{"formula": "B₄O₉Sc₂", "sg": "C2", "xc": "r2SCAN, of the electrons alone, at long wavelengths", "double refraction": 0.026, "refraction index": 1.728}
{"formula": "MnSe₂Zn", "sg": "I4̄2d", "xc": "HSE06", "average volume per atom [Å³/atom]": 24}
{"formula": "Cl₂GaHg₂S", "sg": "C2/m", "xc": "HSEsol, of the electrons alone, at long wavelengths", "double refraction": 0.820, "refraction index": 2.114}
{"formula": "CHf₂N", "sg": "P6₃/mmc", "xc": "r²SCAN", "formation energy [eV/atom]": -1.5}